Task: estimate the r2SCAN on HSE06 geometries result for interstitial Rh in monoclinic HfO2 (P21/c) (charge +2, spin 1/2, about Ci symmetry, nucleus: Hf with 7 O at 2.04 to 2.25 Å and 1 Rh at 2.57 Å, 2.57 Å from the atom with the most spin, mean of 2 alike) (remark: hardly checked against measurements for such a metal; the isotropic part lacks core polarization).
Answer: ¹⁷⁷Hf Fermi contact hyperfine interaction -2.62 MHz and ¹⁷⁷Hf dipolar HFC A_dip (A∥ = A_iso + 2A_dip) 0.47 MHz